DFT results

r2SCAN+U+rVV10 run on KNiP3O9 (R3) finished: bulk modulus = 43 GPa